DFT results

According to r²SCAN+rVV10, monoclinic PtMnSe4 (space group #10) (remark: not the ground state) has a magnetic moment of 0.51 μB/atom.

At the HSEsol level, trigonal Nb2VAu9 (space group #164) shows a magnetic moment of 0.77 μB/atom.

At the GGA-PBEsol level, orthorhombic Mn3FeRu2Ni3Ga3 (space group #44) shows a magnetic moment of 1.00 μB/atom.

According to vdW-DF-cx, tetragonal SrLaNi2N2 (space group #115) has a magnetic moment of 0.05 μB/atom.

According to r²SCAN+rVV10, orthorhombic CdMnSe2 (space group #25) (remark: not the ground state) has a magnetic moment of 1.25 μB/atom.

At the PBEsol+SOC level, tetragonal MnPtCu2 (space group #139) shows a magnetic moment of 1.02 μB/atom.

According to TM, tetragonal FePt4 (space group #87) has a magnetic moment of 0.84 μB/atom.

According to PBEsol+SOC, Co4FeRu3 (space group Im-3m) has a magnetic moment of 1.52 μB/atom.

According to DFT-LDA, orthorhombic MnFeInGa (space group #47) (biaxially strained by -1% in the (010) plane) has a magnetic moment of 1.41 μB/atom.

At the mBEEF level, tetragonal CoNi2 (space group #139) (biaxially strained by -1% in the (001) plane) shows a magnetic moment of 1.06 μB/atom.

According to HSE, cubic VRu2Si (space group #225) (10 GPa) (remark: not the ground state) has a magnetic moment of 0.25 μB/atom.

According to WC, tetragonal WMn2Pt (space group #123) (uniaxial [110] strain of +1.6%, laterally clamped) has a magnetic moment of 0.53 μB/atom.

At the r²SCANh level, rhombohedral NiO (space group #166) (-1% [1-100] uniaxial strain) shows a magnetic moment of 0.00 μB/atom.

According to AM05, tetragonal Fe6ZnGe (space group #123) (biaxially strained by +0.8% in the (001) plane) has a magnetic moment of 1.76 μB/atom.

According to vdW-DF-cx, tetragonal YMnRuSi2 (space group #119) has a magnetic moment of 0.53 μB/atom.

At the DFT-LDA level, Co4AlIn2Ge (space group Pmmm) (+4.5% biaxial strain in the (001) plane) shows a magnetic moment of 0.20 μB/atom.

According to vdW-DF-cx, tetragonal MnFeSe2 (space group #115) (using the MnFeS2 cell parameters) (remark: doubtful) has a magnetic moment of 0.37 μB/atom.

At the r²SCAN level, hexagonal TiCoGe (space group #194) (using the MnCoGe cell parameters) shows a magnetic moment of 0.35 μB/atom.

At the HSEsol level, orthorhombic CoPt (space group #51) shows a magnetic moment of 1.29 μB/atom. Measurements on CoPt (tetragonal, P4/mmm) find a saturation moment per atom of 1.18 μB.

According to DFT-LDA, tetragonal Pt2NiGa (space group #123) (strained +6.75% in shear between [001] and [100]) has a magnetic moment of 0.00 μB/atom.

At the HSE level, monoclinic Ru2Co2Ni (space group #10) (-3% biaxial strain parallel to (001), zero out-of-plane strain) shows a magnetic moment of 1.27 μB/atom.

According to PBEsol+SOC, Rb2MoH4Br2 (space group I4/mmm) has a magnetic moment of 0.22 μB/atom.

According to r²SCAN, rhombohedral MnRhF6 (space group #148) (using the CoRhF6 cell parameters) has a magnetic moment of 0.50 μB/atom.

According to GGA-PBEsol, trigonal Hf3VP4 (space group #156) (using the Hf3TiP4 cell parameters) has a magnetic moment of 0.03 μB/atom.